DFT results

amorphous SiO2 with one OH group to six Si (modelled as Si36O75H6), one triplet O2 molecule, at one cell's bottleneck, in a ring of 10 Si and 10 O atoms, centred 2.28 Å from the nearest atom of the undisturbed glass, closest contact O to O 2.58 Å
functional: transition-state theory on r²SCAN+rVV10
remark: not checked against measurements; the glass is a bond-switching model; the search can miss sites where the gas takes an electron or reacts; uncertain by an order of magnitude or more; a real film may be far more permeable
log10 of the permeability in mol/(m s Pa) (that cell's, dilute gas, 25 °C): -19.1
log10 of the permeability in mol/(m s Pa) (that cell's, dilute gas, 200 °C): -17.5
log10 of the permeability in mol/(m s Pa) (that cell's, dilute gas, 400 °C): -16.6

SiO2 (amorphous), one HF molecule, at the migration bottleneck of one glass model, inside a ring with 9 Si and 9 O members, centred 2.19 Å from the nearest atom before gas insertion, tightest contact 1.76 Å from guest H to host O
functional: transition-state theory on r²SCAN+rVV10
remark: not checked against measurements; a learned potential made the glass; uncertain by an order of magnitude or more; a real film may be far more permeable
log10 of the permeability in mol/(m s Pa) (that cell's, dilute gas, 200 °C): -16.3
log10 of the permeability in mol/(m s Pa) (that cell's, dilute gas, 400 °C): -15.9
log10 of the permeability in mol/(m s Pa) (that cell's, dilute gas, 900 °C): -15.4

Si32C16O48H32 supercell representing OSG (SiCOH) with one CH2 bridge per three oxygen bridges, one Ar atom, at the bottleneck of one simulation cell, in a ring of 11 Si, 3 C and 8 O atoms, centered 0.89 Å from the nearest atom of the unperturbed glass, shortest contact Ar–H 2.37 Å
functional: transition-state theory on r²SCAN+rVV10
remark: not checked against measurements; the glass is a bond-switching model; uncertain by an order of magnitude or more; a real film may be far more permeable
log10 of the permeability in mol/(m s Pa) (that cell's, dilute gas, 200 °C): -26.3
log10 of the permeability in mol/(m s Pa) (that cell's, dilute gas, 400 °C): -22.7

a-SiOC (9 at.% C, H-free, Si42C10O64 supercell), one NH3 molecule
functional: transition-state theory on r²SCAN+rVV10
remark: not checked against measurements; the glass is a bond-switching model; may hold only below about 10^-3 Pa; for the intact gas, which may also react with the glass; uncertain by an order of magnitude or more; a real film may be far more permeable; in some cells a lower path may be missing
log10 of the permeability in mol/(m s Pa) (dilute gas, 25 °C, median over 5 cells): -20.8

organosilica glass (SiCOH) with Si:CH3 = 3:2 (model composition Si27C18O45H54), one H2O molecule, at the bottleneck of one simulation cell, centered 2 Å from the nearest atom of the unperturbed glass, shortest guest–host contact H···H 2.08 Å
functional: transition-state theory on r²SCAN+rVV10
remark: not checked against measurements; the glass is a bond-switching model; may hold only below about 10^5 Pa; a lower path may be missing; uncertain by an order of magnitude or more; a real film may be far more permeable
log10 of the permeability in mol/(m s Pa) (that cell's, dilute gas, 25 °C): -13.9

H-containing amorphous SiOCN (11 at.% H, simulated as Si40O40N18C10H14), one NO molecule
functional: transition-state theory on rev-vdW-DF2 on r²SCAN+rVV10 geometries
remark: not checked against measurements; the glass is a bond-switching model; the search can miss sites where the gas takes an electron or reacts; may hold only below about 10^5 Pa; uncertain by an order of magnitude or more; a real film may be far more permeable; in some cells the top is approximate, as no saddle converged, or the gas only turns or shifts at the saddle
log10 of the permeability in mol/(m s Pa) (dilute gas, 25 °C, median over 5 cells): -25.2

C96H54 model of a-C:H at 36 at% H, one CO2 molecule
functional: transition-state theory on r²SCAN on r²SCAN+rVV10 geometries
remark: not checked against measurements; the glass is a bond-switching model; for the intact gas, which may also react with the glass; uncertain by an order of magnitude or more; a real film may be far more permeable
log10 of the permeability in mol/(m s Pa) (dilute gas, 200 °C, median over 5 cells): -40.7
log10 of the permeability in mol/(m s Pa) (dilute gas, 400 °C, median over 5 cells): -33.4

a-SiCN:H with 39 at.% H (modeled as Si36N22C28H54), one NH3 molecule, at the bottleneck of one simulation cell, centered 1.88 Å from the nearest atom of the unperturbed glass, shortest guest–host contact H···H 1.65 Å
functional: transition-state theory on r²SCAN+rVV10
remark: not checked against measurements; the glass is a bond-switching model; a lower path may be missing; uncertain by an order of magnitude or more; a real film may be far more permeable
log10 of the permeability in mol/(m s Pa) (that cell's, dilute gas, 200 °C): -17.4
log10 of the permeability in mol/(m s Pa) (that cell's, dilute gas, 400 °C): -16.8

Si30C10O55H30 supercell representing OSG (SiCOH) with 1 terminal methyl per 3 Si, one HF molecule
functional: transition-state theory on r²SCAN+rVV10
remark: not checked against measurements; the glass is a bond-switching model; uncertain by an order of magnitude or more; a real film may be far more permeable; in some cells a lower path may be missing, or the gas only turns or shifts at the saddle
log10 of the permeability in mol/(m s Pa) (dilute gas, 200 °C, median over 5 cells): -11.7
log10 of the permeability in mol/(m s Pa) (dilute gas, 400 °C, median over 5 cells): -12.2

OSG network (SiCOH) of composition Si22C22O33H66 with as many CH3 groups as silicon atoms, one CH4 molecule, at the bottleneck of one simulation cell, centered 2.01 Å from the nearest atom of the unperturbed glass, shortest guest–host contact H···H 2.11 Å
functional: transition-state theory on r²SCAN+rVV10
remark: not checked against measurements; the glass is a bond-switching model; what the saddle joins is unconfirmed; a lower path may be missing; the top is approximate, as no saddle converged; uncertain by an order of magnitude or more; a real film may be far more permeable
log10 of the permeability in mol/(m s Pa) (that cell's, dilute gas, 25 °C): -16.3
log10 of the permeability in mol/(m s Pa) (that cell's, dilute gas, 200 °C): -15.4
log10 of the permeability in mol/(m s Pa) (that cell's, dilute gas, 400 °C): -14.9

H-containing amorphous SiBCN (8 at.% H, simulated as Si28B24N54C8H10), one Ar atom
functional: transition-state theory on rev-vdW-DF2 on r²SCAN+rVV10 geometries
remark: not checked against measurements; the glass is a bond-switching model; may hold only below about 10^5 Pa; uncertain by an order of magnitude or more; a real film may be far more permeable
log10 of the permeability in mol/(m s Pa) (dilute gas, 25 °C, median over 5 cells): -42.3

amorphous fluorinated silicon oxide (SiOF) with 7 at.% fluorine (simulation cell Si36F8O68), one He atom
functional: transition-state theory on r²SCAN on r²SCAN+rVV10 geometries
remark: not checked against measurements; the glass is a bond-switching model; uncertain by an order of magnitude or more; a real film may be far more permeable
log10 of the permeability in mol/(m s Pa) (dilute gas, 25 °C, median over 5 cells): -16.6
log10 of the permeability in mol/(m s Pa) (dilute gas, 200 °C, median over 5 cells): -15.2
log10 of the permeability in mol/(m s Pa) (dilute gas, 400 °C, median over 5 cells): -14.5
log10 of the permeability in mol/(m s Pa) (dilute gas, 900 °C, median over 5 cells): -13.8

hydrogenated amorphous silicon nitride (SiN:H) with 20% H (modelled as Si44N62H26), one NH3 molecule, at one cell's bottleneck, in a ring of 6 Si and 6 N atoms, centred 2.03 Å from the nearest atom of the undisturbed glass, closest contact H to N 1.49 Å
functional: transition-state theory on r²SCAN+rVV10
remark: not checked against measurements; the glass is a bond-switching model; for the intact gas, which may also react with the glass; a lower path may be missing; uncertain by an order of magnitude or more; a real film may be far more permeable
log10 of the permeability in mol/(m s Pa) (that cell's, dilute gas, 200 °C): -36.3
log10 of the permeability in mol/(m s Pa) (that cell's, dilute gas, 400 °C): -30.4

Ta2O5 (amorphous), one H2O molecule, at the migration bottleneck of one glass model, inside a ring with 5 Ta and 5 O members, centred 1.7 Å from the nearest atom before gas insertion, tightest contact 1.77 Å from guest H to host O
functional: transition-state theory on r²SCAN+rVV10
remark: not checked against measurements; a learned potential made the glass; for the intact gas, which may also react with the glass; a lower path may be missing; uncertain by an order of magnitude or more; a real film may be far more permeable
log10 of the permeability in mol/(m s Pa) (that cell's, dilute gas, 200 °C): -27.6
log10 of the permeability in mol/(m s Pa) (that cell's, dilute gas, 400 °C): -24.2

HfSiO4 (amorphous), one Ar atom
functional: transition-state theory on rev-vdW-DF2 on r²SCAN+rVV10 geometries
remark: not checked against measurements; a learned potential made the glass; uncertain by an order of magnitude or more; a real film may be far more permeable; in some cells the top is approximate, as no saddle converged
log10 of the permeability in mol/(m s Pa) (dilute gas, 25 °C, median over 5 cells): -51.3
log10 of the permeability in mol/(m s Pa) (dilute gas, 200 °C, median over 5 cells): -37.6
log10 of the permeability in mol/(m s Pa) (dilute gas, 400 °C, median over 5 cells): -30.6
log10 of the permeability in mol/(m s Pa) (dilute gas, 900 °C, median over 5 cells): -23.6

a-Si:H with C_H = 10 at.% (simulation cell: H12Si108), one triplet O2 molecule, at the migration bottleneck of one glass model, centred 1.32 Å from the nearest atom before gas insertion, tightest contact 2.11 Å from guest O to host H
functional: transition-state theory on r²SCAN+rVV10
remark: not checked against measurements; a learned potential made the glass; the search can miss sites where the gas takes an electron or reacts; for the intact gas, which may also react with the glass; the gas reacts beyond the saddle; another electronic state may be lower; uncertain by an order of magnitude or more; a real film may be far more permeable
log10 of the permeability in mol/(m s Pa) (that cell's, dilute gas, 25 °C): -36.2
log10 of the permeability in mol/(m s Pa) (that cell's, dilute gas, 200 °C): -28.5
log10 of the permeability in mol/(m s Pa) (that cell's, dilute gas, 400 °C): -24.5